We ran PBEsol on the (001) facet of Ru$_{6}$Sc$_{5}$Zr in Immm (6.7 Å slab) and found that its surface energy σ is 2.2 J/m2.
When the (010) facet of BiInSe$_{3}$ in Pnma (6.1 Å slab) is calculated with r²SCAN, the surface energy σ is 0.4 J/m2.
When the (001) surface of ZrPdSb in Pnma (15.8 Å film) is calculated with r²SCAN+SOC (remark: doubtful: it includes the strain energy of another functional's geometry), the surface energy σ is 1.5 J/m2.
We ran OFR2 on the (100) facet of SScSe in P2$_{1}$ (14.7 Å slab) (remark: doubtful: it includes the strain energy of another functional's geometry) and found that its surface energy σ is 0.7 J/m2.
We ran r²SCAN on the (10$\bar{1}$0) facet of Fr$_{3}$IO in P6$_{3}$/mmc (21.1 Å slab) and found that its surface energy σ is 0.1 J/m2.
We ran HSE06 on the (100) surface of SrRuPF in P4/nmm (10.0 Å film) (remark: doubtful: it includes the strain energy of another functional's geometry) and found that its surface energy σ is 1.3 J/m2.
We ran PET-MAD-S 1.6 (machine-learned potential) on the (100) facet of ordered CuIn$_{0.5}$Al$_{0.5}$S$_{2}$ in I$\bar{4}$2m (5.4 Å slab) and found that its surface energy σ is 0.9 J/m2.
We ran PET-OMat-S (machine-learned potential) on the (110) facet of CaHfNi$_{2}$ in P4/mmm (9.1 Å slab) and found that its surface energy σ is 1.0 J/m2.
When the (001) surface of SrCuMnTe3 in P21/m (9.0 Å film) is calculated with HSE06 (remark: doubtful: it includes the strain energy of another functional's geometry), the surface energy σ is 0.2 J/m2.
We ran r²SCAN on the (110) surface of Ti3Ru2Pt in P4/mmm (8.8 Å film) and found that its surface energy σ is 2.0 J/m2.
When the (11-20) surface of CoNi2Cu5 in R3m (5.0 Å film) is calculated with PET-OMat-S (machine-learned potential), the surface energy σ is 2.0 J/m2.
When the (11-20) surface of Pb2TaRuO6 in R-3 (5.6 Å film) is calculated with SevenNet-l3i5 (machine-learned potential), the surface energy σ is 0.6 J/m2.